{"compound": "Ta2Pt", "space_group": "I4/mcm", "system": "Hf substituting for Ta, 1 in 16", "method": "GGA-PBEsol", "DOS near EF (about ±0.4 eV) [states/eV per atom]": 0.766}
{"compound": "Cr", "space_group": "Pm-3n", "system": "Mg substituting for Cr (12-fold site), 3.12% Mg", "method": "BEEF-vdW", "DOS near EF (about ±0.4 eV) [states/eV per atom]": 0.967}